AMSET without the carriers' screening of phonons (r²SCAN's bands fitted to HSE06's, with spin-orbit coupling) gives CdI2-type stannic selenide a polar optical phonon (POP) fraction of intrinsic electron scattering at 900 K of 88 %, an AMSET n-type PF_best/PF_worst at 900 K and the optimal doping for the best axis of 2.1, an n-type PF_max at 900 K (AMSET, best axis) of 33.8 μW/(cm K²), a σ (AMSET, ne = 10¹⁹ cm⁻³, T = 900 K) of 44 S/cm and a μe (n = 10¹⁹ cm⁻³, 900 K, AMSET) of 27 cm²/Vs.
AMSET without the carriers' screening of phonons (r²SCAN's bands fitted to HSE06's, with spin-orbit coupling) gives rhombohedral KLaTe₂ (R3̄m) a polar optical phonon (POP) fraction of intrinsic electron scattering at 900 K of 96 %, an AMSET n-type PF_best/PF_worst at 900 K and the optimal doping for the best axis of 3.2, an n-type PF_max at 900 K (AMSET, best axis) of 11.3 μW/(cm K²), a σ (AMSET, ne = 10¹⁹ cm⁻³, T = 900 K) of 9 S/cm and a μe (n = 10¹⁹ cm⁻³, 900 K, AMSET) of 6 cm²/Vs.
AMSET without the carriers' screening of phonons (r²SCAN's bands fitted to HSE06's, with spin-orbit coupling) gives γ-lithium metaborate a polar optical phonon (POP) fraction of intrinsic electron scattering at 900 K of 96 %, an AMSET n-type PF_best/PF_worst at 900 K and the optimal doping for the best axis of 1.1, an n-type PF_max at 900 K (AMSET, best axis) of 2.6 μW/(cm K²), a σ (AMSET, ne = 10¹⁹ cm⁻³, T = 900 K) of 13 S/cm and a μe (n = 10¹⁹ cm⁻³, 900 K, AMSET) of 8 cm²/Vs.
AMSET without the carriers' screening of phonons (r²SCAN's bands fitted to HSE06's, with spin-orbit coupling) predicts that zircon-type lutetium vanadate (I4₁/amd) has a polar optical phonon (POP) fraction of intrinsic electron scattering at 900 K of 100 %, an AMSET n-type PF_best/PF_worst at 900 K and the optimal doping for the best axis of 1.3, an n-type PF_max at 900 K (AMSET, best axis) of 2.8 μW/(cm K²), a σ (AMSET, ne = 10¹⁹ cm⁻³, T = 900 K) of 3 S/cm and a μe (n = 10¹⁹ cm⁻³, 900 K, AMSET) of 2 cm²/Vs.
AMSET without the carriers' screening of phonons (r²SCAN's bands fitted to HSE06's, with spin-orbit coupling) gives Zn3Se2S (Cc) a polar optical phonon (POP) fraction of intrinsic electron scattering at 900 K of 95 %, an AMSET n-type PF_best/PF_worst at 900 K and the optimal doping for the best axis of 1.0, an n-type PF_max at 900 K (AMSET, best axis) of 4.9 μW/(cm K²), a σ (AMSET, ne = 10¹⁹ cm⁻³, T = 900 K) of 95 S/cm and a μe (n = 10¹⁹ cm⁻³, 900 K, AMSET) of 60 cm²/Vs.
AMSET without the carriers' screening of phonons (r²SCAN's bands fitted to HSE06's, with spin-orbit coupling) predicts that rhombohedral BiMgO₃ (R3) has a polar optical phonon (POP) fraction of intrinsic electron scattering at 900 K of 98 %, an AMSET n-type PF_best/PF_worst at 900 K and the optimal doping for the best axis of 2.3, an n-type PF_max at 900 K (AMSET, best axis) of 3.1 μW/(cm K²), a σ (AMSET, ne = 10¹⁹ cm⁻³, T = 900 K) of 3 S/cm and a μe (n = 10¹⁹ cm⁻³, 900 K, AMSET) of 2 cm²/Vs.
AMSET without the carriers' screening of phonons (r²SCAN's bands fitted to HSE06's, with spin-orbit coupling) gives orthorhombic ZnV₂O₆ (zinc metavanadate) (Pbcn) a polar optical phonon (POP) fraction of intrinsic electron scattering at 900 K of 99 %, an AMSET n-type PF_best/PF_worst at 900 K and the optimal doping for the best axis of 2.4, an n-type PF_max at 900 K (AMSET, best axis) of 1.7 μW/(cm K²), a σ (AMSET, ne = 10¹⁹ cm⁻³, T = 900 K) of 0.00 S/cm and a μe (n = 10¹⁹ cm⁻³, 900 K, AMSET) of 0.0 cm²/Vs.
AMSET without the carriers' screening of phonons (r²SCAN's bands fitted to HSE06's, with spin-orbit coupling) predicts that monoclinic BiSc₃S₆ (P2₁/m) has a polar optical phonon (POP) fraction of intrinsic electron scattering at 900 K of 99 %, an AMSET n-type PF_best/PF_worst at 900 K and the optimal doping for the best axis of 7.0, an n-type PF_max at 900 K (AMSET, best axis) of 2.2 μW/(cm K²), a σ (AMSET, ne = 10¹⁹ cm⁻³, T = 900 K) of 1 S/cm and a μe (n = 10¹⁹ cm⁻³, 900 K, AMSET) of 1 cm²/Vs.
AMSET without the carriers' screening of phonons (r²SCAN's bands fitted to HSE06's, with spin-orbit coupling) gives orthorhombic BaAg₂SnS₄ (I222) a polar optical phonon (POP) fraction of intrinsic electron scattering at 900 K of 98 %, an AMSET n-type PF_best/PF_worst at 900 K and the optimal doping for the best axis of 2.0, an n-type PF_max at 900 K (AMSET, best axis) of 4.3 μW/(cm K²), a σ (AMSET, ne = 10¹⁹ cm⁻³, T = 900 K) of 23 S/cm and a μe (n = 10¹⁹ cm⁻³, 900 K, AMSET) of 14 cm²/Vs.
AMSET without the carriers' screening of phonons (r²SCAN's bands fitted to HSE06's, with spin-orbit coupling) gives tetragonal CuBe₂GaTe₄ (I4̄2m) a polar optical phonon (POP) fraction of intrinsic electron scattering at 900 K of 97 %, an AMSET n-type PF_best/PF_worst at 900 K and the optimal doping for the best axis of 1.1, an n-type PF_max at 900 K (AMSET, best axis) of 12.9 μW/(cm K²), a σ (AMSET, ne = 10¹⁹ cm⁻³, T = 900 K) of 85 S/cm and a μe (n = 10¹⁹ cm⁻³, 900 K, AMSET) of 53 cm²/Vs.
AMSET without the carriers' screening of phonons (r²SCAN's bands fitted to HSE06's, with spin-orbit coupling) gives orthorhombic Y₂Te₃ (diyttrium tritelluride) (Fddd) a polar optical phonon (POP) fraction of intrinsic electron scattering at 900 K of 96 %, an AMSET n-type PF_best/PF_worst at 900 K and the optimal doping for the best axis of 1.2, an n-type PF_max at 900 K (AMSET, best axis) of 17.9 μW/(cm K²), a σ (AMSET, ne = 10¹⁹ cm⁻³, T = 900 K) of 27 S/cm and a μe (n = 10¹⁹ cm⁻³, 900 K, AMSET) of 17 cm²/Vs.
AMSET without the carriers' screening of phonons (r²SCAN's bands fitted to HSE06's, with spin-orbit coupling) gives monoclinic BaSnI₄ (P2/c) a polar optical phonon (POP) fraction of intrinsic electron scattering at 900 K of 89 %, an AMSET n-type PF_best/PF_worst at 900 K and the optimal doping for the best axis of 8.1, an n-type PF_max at 900 K (AMSET, best axis) of 1.5 μW/(cm K²), a σ (AMSET, ne = 10¹⁹ cm⁻³, T = 900 K) of 0.00 S/cm and a μe (n = 10¹⁹ cm⁻³, 900 K, AMSET) of 0.0 cm²/Vs.
AMSET without the carriers' screening of phonons (r²SCAN's bands fitted to HSE06's, with spin-orbit coupling) predicts that rhombohedral Ba₃V₂O₈ (barium orthovanadate) (R3̄m) has a polar optical phonon (POP) fraction of intrinsic electron scattering at 900 K of 100 %, an AMSET n-type PF_best/PF_worst at 900 K and the optimal doping for the best axis of 1.3, an n-type PF_max at 900 K (AMSET, best axis) of 1.0 μW/(cm K²), a σ (AMSET, ne = 10¹⁹ cm⁻³, T = 900 K) of 0.00 S/cm and a μe (n = 10¹⁹ cm⁻³, 900 K, AMSET) of 0.0 cm²/Vs.
AMSET without the carriers' screening of phonons (r²SCAN's bands fitted to HSE06's, with spin-orbit coupling) gives SrCaP2 (P-62m) a polar optical phonon (POP) fraction of intrinsic electron scattering at 900 K of 88 %, an AMSET n-type PF_best/PF_worst at 900 K and the optimal doping for the best axis of 10.2, an n-type PF_max at 900 K (AMSET, best axis) of 56.9 μW/(cm K²), a σ (AMSET, ne = 10¹⁹ cm⁻³, T = 900 K) of 17 S/cm and a μe (n = 10¹⁹ cm⁻³, 900 K, AMSET) of 10 cm²/Vs.
AMSET without the carriers' screening of phonons (r²SCAN's bands fitted to HSE06's, with spin-orbit coupling) predicts that scheelite-type barium tungsten oxide has a polar optical phonon (POP) fraction of intrinsic electron scattering at 900 K of 99 %, an AMSET n-type PF_best/PF_worst at 900 K and the optimal doping for the best axis of 3.6, an n-type PF_max at 900 K (AMSET, best axis) of 2.0 μW/(cm K²), a σ (AMSET, ne = 10¹⁹ cm⁻³, T = 900 K) of 0.00 S/cm and a μe (n = 10¹⁹ cm⁻³, 900 K, AMSET) of 0.0 cm²/Vs.
AMSET without the carriers' screening of phonons (r²SCAN's bands fitted to HSE06's, with spin-orbit coupling) predicts that Bi3Mo2SbO12 (P1) has a polar optical phonon (POP) fraction of intrinsic electron scattering at 900 K of 88 %, an AMSET n-type PF_best/PF_worst at 900 K and the optimal doping for the best axis of 39.8, an n-type PF_max at 900 K (AMSET, best axis) of 4.6 μW/(cm K²), a σ (AMSET, ne = 10¹⁹ cm⁻³, T = 900 K) of 1 S/cm and a μe (n = 10¹⁹ cm⁻³, 900 K, AMSET) of 1 cm²/Vs.
AMSET without the carriers' screening of phonons (r²SCAN's bands fitted to HSE06's, with spin-orbit coupling) gives tetragonal ordered Mg₀.₅Zn₀.₅Se (P4̄m2) a polar optical phonon (POP) fraction of intrinsic electron scattering at 900 K of 96 %, an AMSET n-type PF_best/PF_worst at 900 K and the optimal doping for the best axis of 1.0, an n-type PF_max at 900 K (AMSET, best axis) of 4.3 μW/(cm K²), a σ (AMSET, ne = 10¹⁹ cm⁻³, T = 900 K) of 73 S/cm and a μe (n = 10¹⁹ cm⁻³, 900 K, AMSET) of 45 cm²/Vs.
AMSET without the carriers' screening of phonons (r²SCAN's bands fitted to HSE06's, with spin-orbit coupling) predicts that monoclinic Mg₂Ge₃O₈ (C2/m) has a polar optical phonon (POP) fraction of intrinsic electron scattering at 900 K of 97 %, an AMSET n-type PF_best/PF_worst at 900 K and the optimal doping for the best axis of 1.5, an n-type PF_max at 900 K (AMSET, best axis) of 2.6 μW/(cm K²), a σ (AMSET, ne = 10¹⁹ cm⁻³, T = 900 K) of 18 S/cm and a μe (n = 10¹⁹ cm⁻³, 900 K, AMSET) of 11 cm²/Vs.
AMSET without the carriers' screening of phonons (r²SCAN's bands fitted to HSE06's, with spin-orbit coupling) gives monoclinic LaYO₂(O₂) (Cm) a polar optical phonon (POP) fraction of intrinsic electron scattering at 900 K of 99 %, an AMSET n-type PF_best/PF_worst at 900 K and the optimal doping for the best axis of 4.3, an n-type PF_max at 900 K (AMSET, best axis) of 5.4 μW/(cm K²), a σ (AMSET, ne = 10¹⁹ cm⁻³, T = 900 K) of 2 S/cm and a μe (n = 10¹⁹ cm⁻³, 900 K, AMSET) of 1 cm²/Vs.
AMSET without the carriers' screening of phonons (r²SCAN's bands fitted to HSE06's, with spin-orbit coupling) gives γ-magnesium orthogermanate a polar optical phonon (POP) fraction of intrinsic electron scattering at 900 K of 99 %, an AMSET n-type PF_best/PF_worst at 900 K and the optimal doping for the best axis of 1.0, an n-type PF_max at 900 K (AMSET, best axis) of 2.4 μW/(cm K²), a σ (AMSET, ne = 10¹⁹ cm⁻³, T = 900 K) of 19 S/cm and a μe (n = 10¹⁹ cm⁻³, 900 K, AMSET) of 12 cm²/Vs.
AMSET without the carriers' screening of phonons (r²SCAN's bands fitted to HSE06's, with spin-orbit coupling) gives orthorhombic HgGeN₂ (Pna2₁) a polar optical phonon (POP) fraction of intrinsic electron scattering at 900 K of 98 %, an AMSET n-type PF_best/PF_worst at 900 K and the optimal doping for the best axis of 1.3, an n-type PF_max at 900 K (AMSET, best axis) of 5.1 μW/(cm K²), a σ (AMSET, ne = 10¹⁹ cm⁻³, T = 900 K) of 105 S/cm and a μe (n = 10¹⁹ cm⁻³, 900 K, AMSET) of 65 cm²/Vs.
AMSET without the carriers' screening of phonons (r²SCAN's bands fitted to HSE06's, with spin-orbit coupling) gives orthorhombic ZrSnO₄ (Cmmm) a polar optical phonon (POP) fraction of intrinsic electron scattering at 900 K of 99 %, an AMSET n-type PF_best/PF_worst at 900 K and the optimal doping for the best axis of 2.2, an n-type PF_max at 900 K (AMSET, best axis) of 2.9 μW/(cm K²), a σ (AMSET, ne = 10¹⁹ cm⁻³, T = 900 K) of 16 S/cm and a μe (n = 10¹⁹ cm⁻³, 900 K, AMSET) of 10 cm²/Vs.
AMSET without the carriers' screening of phonons (r²SCAN's bands fitted to HSE06's, with spin-orbit coupling) gives hexagonal ordered GaSe₀.₇₅S₀.₂₅ (P6₃mc) a polar optical phonon (POP) fraction of intrinsic electron scattering at 900 K of 86 %, an AMSET n-type PF_best/PF_worst at 900 K and the optimal doping for the best axis of 6.0, an n-type PF_max at 900 K (AMSET, best axis) of 41.2 μW/(cm K²), a σ (AMSET, ne = 10¹⁹ cm⁻³, T = 900 K) of 32 S/cm and a μe (n = 10¹⁹ cm⁻³, 900 K, AMSET) of 20 cm²/Vs.
AMSET without the carriers' screening of phonons (r²SCAN's bands fitted to HSE06's, with spin-orbit coupling) gives rhombohedral CaMgS₂ (R3̄m) a polar optical phonon (POP) fraction of intrinsic electron scattering at 900 K of 98 %, an AMSET n-type PF_best/PF_worst at 900 K and the optimal doping for the best axis of 1.2, an n-type PF_max at 900 K (AMSET, best axis) of 11.0 μW/(cm K²), a σ (AMSET, ne = 10¹⁹ cm⁻³, T = 900 K) of 13 S/cm and a μe (n = 10¹⁹ cm⁻³, 900 K, AMSET) of 8 cm²/Vs.
AMSET without the carriers' screening of phonons (r²SCAN's bands fitted to HSE06's, with spin-orbit coupling) gives rhombohedral LiScS₂ (R3̄m) a polar optical phonon (POP) fraction of intrinsic electron scattering at 900 K of 98 %, an AMSET n-type PF_best/PF_worst at 900 K and the optimal doping for the best axis of 2.3, an n-type PF_max at 900 K (AMSET, best axis) of 14.9 μW/(cm K²), a σ (AMSET, ne = 10¹⁹ cm⁻³, T = 900 K) of 10 S/cm and a μe (n = 10¹⁹ cm⁻³, 900 K, AMSET) of 7 cm²/Vs.
AMSET without the carriers' screening of phonons (r²SCAN's bands fitted to HSE06's, with spin-orbit coupling) predicts that LuSnSbO6 (P312) has a polar optical phonon (POP) fraction of intrinsic electron scattering at 900 K of 98 %, an AMSET n-type PF_best/PF_worst at 900 K and the optimal doping for the best axis of 1.3, an n-type PF_max at 900 K (AMSET, best axis) of 2.3 μW/(cm K²), a σ (AMSET, ne = 10¹⁹ cm⁻³, T = 900 K) of 15 S/cm and a μe (n = 10¹⁹ cm⁻³, 900 K, AMSET) of 9 cm²/Vs.
AMSET without the carriers' screening of phonons (r²SCAN's bands fitted to HSE06's, with spin-orbit coupling) predicts that zinc-blende ZnO has a polar optical phonon (POP) fraction of intrinsic electron scattering at 900 K of 92 %, an AMSET n-type PF_best/PF_worst at 900 K and the optimal doping for the best axis of 1.0, an n-type PF_max at 900 K (AMSET, best axis) of 3.5 μW/(cm K²), a σ (AMSET, ne = 10¹⁹ cm⁻³, T = 900 K) of 40 S/cm and a μe (n = 10¹⁹ cm⁻³, 900 K, AMSET) of 25 cm²/Vs.
AMSET without the carriers' screening of phonons (r²SCAN's bands fitted to HSE06's, with spin-orbit coupling) predicts that monoclinic BiSb₃S₆ (P2₁/m) has a polar optical phonon (POP) fraction of intrinsic electron scattering at 900 K of 96 %, an AMSET n-type PF_best/PF_worst at 900 K and the optimal doping for the best axis of 10.1, an n-type PF_max at 900 K (AMSET, best axis) of 7.2 μW/(cm K²), a σ (AMSET, ne = 10¹⁹ cm⁻³, T = 900 K) of 10 S/cm and a μe (n = 10¹⁹ cm⁻³, 900 K, AMSET) of 6 cm²/Vs.
AMSET without the carriers' screening of phonons (r²SCAN's bands fitted to HSE06's, with spin-orbit coupling) gives CdI2-type silicon(IV) sulfide (P3̄m1) a polar optical phonon (POP) fraction of intrinsic electron scattering at 900 K of 80 %, an AMSET n-type PF_best/PF_worst at 900 K and the optimal doping for the best axis of 19.4, an n-type PF_max at 900 K (AMSET, best axis) of 47.2 μW/(cm K²), a σ (AMSET, ne = 10¹⁹ cm⁻³, T = 900 K) of 28 S/cm and a μe (n = 10¹⁹ cm⁻³, 900 K, AMSET) of 18 cm²/Vs.
AMSET without the carriers' screening of phonons (r²SCAN's bands fitted to HSE06's, with spin-orbit coupling) predicts that beta-NaFeO2-type cadmium germanium nitride has a polar optical phonon (POP) fraction of intrinsic electron scattering at 900 K of 96 %, an AMSET n-type PF_best/PF_worst at 900 K and the optimal doping for the best axis of 1.1, an n-type PF_max at 900 K (AMSET, best axis) of 4.9 μW/(cm K²), a σ (AMSET, ne = 10¹⁹ cm⁻³, T = 900 K) of 82 S/cm and a μe (n = 10¹⁹ cm⁻³, 900 K, AMSET) of 51 cm²/Vs.
AMSET without the carriers' screening of phonons (r²SCAN's bands fitted to HSE06's, with spin-orbit coupling) gives Ag2ZnIn2S5 (Cm) a polar optical phonon (POP) fraction of intrinsic electron scattering at 900 K of 94 %, an AMSET n-type PF_best/PF_worst at 900 K and the optimal doping for the best axis of 1.2, an n-type PF_max at 900 K (AMSET, best axis) of 5.3 μW/(cm K²), a σ (AMSET, ne = 10¹⁹ cm⁻³, T = 900 K) of 79 S/cm and a μe (n = 10¹⁹ cm⁻³, 900 K, AMSET) of 49 cm²/Vs.
AMSET without the carriers' screening of phonons (r²SCAN's bands fitted to HSE06's, with spin-orbit coupling) predicts that alpha-PbBiVO₅ has a polar optical phonon (POP) fraction of intrinsic electron scattering at 900 K of 93 %, an AMSET n-type PF_best/PF_worst at 900 K and the optimal doping for the best axis of 2.2, an n-type PF_max at 900 K (AMSET, best axis) of 1.3 μW/(cm K²), a σ (AMSET, ne = 10¹⁹ cm⁻³, T = 900 K) of 0.00 S/cm and a μe (n = 10¹⁹ cm⁻³, 900 K, AMSET) of 0.0 cm²/Vs.